Computed values

We ran GGA-PBEsol on Cs₅RbO₆ in Imm2 and found that its average distance between Rb and its 6 nearest neighbours is 2.889 Å.

We ran GGA-PBEsol on CsRb5O6 in Imm2 and found that its average distance between Rb and its 6 nearest neighbours is 2.832 Å.